KInAl2Cl8 (#148); HSE; calculated minimum direct band gap 5.20 eV; calculated band gap in the presence of spin-orbit coupling 5.13 eV
K3La2BiS6 (#12); r2SCAN+rVV10; elastic stiffness constant C11 87.2 GPa; elastic stiffness constant C12 27.0 GPa; elastic stiffness constant C13 26.3 GPa; elastic stiffness constant C22 87.2 GPa; elastic stiffness constant C23 26.2 GPa; elastic stiffness constant C33 60.7 GPa
Hf2GaAs3 (#115); r²SCAN; bulk elastic modulus 119 GPa
TaIBr3 (#71); r2SCAN+rVV10; electron band mass 2.20 m_0
Ca2CoSbO6 (#14); r2SCAN+U shifted to the HSE06 gap; long-wavelength refractive index 2.10; ε∞ 4.39; refractive index at a wavelength of 589 nm 2.21; birefringence in the long-wavelength limit 0.099; double refraction for 589 nm light 0.133; V-number 10
Ti3VO8 (C222); HSE; highest V on-site moment magnitude within atom-centered spheres 0.78 Bohr magnetons
Y5PdCu4 (#123); r²SCAN; Y–Cu nearest-neighbor distance 3.00 Å; Y–Pd nearest-neighbor distance 3.02 Å
Ni4RhPt5 (#123); r²SCAN; atomic volume 13.4 Å³ per atom
LaNi4Sn (#65); r²SCAN (remark: metallic, and in good metals electrons carry most of the heat); bulk modulus divided by modulus of rigidity 2.51; longitudinal sound velocity 4.85 km/s; shear-wave speed cs 2.47 km/s; Debye sound velocity vD 2.77 km/s; Debye characteristic temperature 329 K; lower limit of lattice thermal conductivity 0.86 W/(m·K)
BaLaPd10 (Pmmm); r²SCAN; σ_abs/V for a small spherical nanoparticle in water at λ = 400–700 nm 16 μm²/μm³; σ_abs/V for a small spherical nanoparticle in water at λ = 700–1350 nm 5.0 μm²/μm³
V2CrCo (#123); r²SCAN; L* 81; CIE 1976 a* coordinate -2; CIELAB b* -2; C*ab 3
RuIrCuSi (F-43m), 99Ru Mössbauer spectrum; r²SCAN; Ru isomer shift relative to Ru metal -0.53 mm/s; Ru quadrupole coupling constant 0.00 mm/s
PuSnOSe2 (#129); r2SCAN+rVV10; avg. Bader charge (Pu) 2.13 e; avg. Bader charge (Sn) 1.05 e; avg. Bader charge (O) -1.28 e; avg. Bader charge (Se) -0.95 e
NiAgAl2 (#123); r²SCAN; average Bader volume per Ni atom 19.3 Å^3; average Bader volume per Ag atom 20.1 Å^3; average Bader volume per Al atom 8.1 Å^3
SCl2 (P212121); r2SCAN+rVV10; E_form -0.25 eV/atom
ordered Sr0.5Ca1.5Pd (#12); r2SCAN+rVV10; real part of the dielectric constant at a wavelength of 633 nm -7.3; imaginary part of the relative permittivity at 633 nm 7.8